Calculated properties

Compound  Functional  Remark  Distance to the nearest Ru atom (at the easiest hop's saddle) [Å]  Height above the clean surface's outermost atom (at the easiest hop's saddle) [Å]  Bader charge (at the easiest hop's saddle) [e]  Magnitude of its Hirshfeld spin moment (at the easiest hop's saddle) [μB]
a single Al adatom on Ru(0001) under 1.5% of biaxial compression  r²SCAN+rVV10  the program warned about an electronic state  2.39  1.93  1.10  0.00
a single Cl adatom on bare RuO2(110)  rev-vdW-DF2  -  2.42  0.95  -0.44  0.00